Formula; Space group; Method; Modulus of rigidity [GPa]; Modulus of elasticity [GPa]; Poisson ratio; ρ [g/cm^3]; Incompressibility K [GPa]; Universal anisotropy index A^U
Mg6ZnGa2; C2/m; DFT-r2SCAN; 12.0; 33.1; 0.38; 3.31; 47.4; 18